Simulation summary

- bixbyite In2O3, Al substitutional on In complexed with an Al substitutional on In, charge +1, spin 1/2, on the In site with 6 O at a mean 2.18 Å and the In site with 6 O at a mean 2.19 Å, about C1 symmetry, nucleus: In with 6 O at 2.13 to 2.25 Å, 3.88 Å from the atom with the most spin: HSE06 C_Q(¹¹⁵In) -94.4 MHz, η_Q 0.22, spin density integrated over the atom's Voronoi cell 0.000 electrons, PAW-sphere s spin population of the atom -0.002 electrons, d-projected spin magnetization within the atom's PAW sphere 0.002 electrons